## otherwise H-passivated Si(111) surface, reaction SbH3(g) → SbH2* + H* (dissociative adsorption) at two neighbouring top atoms (bare Si and bare Si), surface cell area 1.15 nm²
r2SCAN+rVV10 results
new Sb-Si bond length in the product: 2.60 angstrom
new H-Si bond length in the product: 1.50 angstrom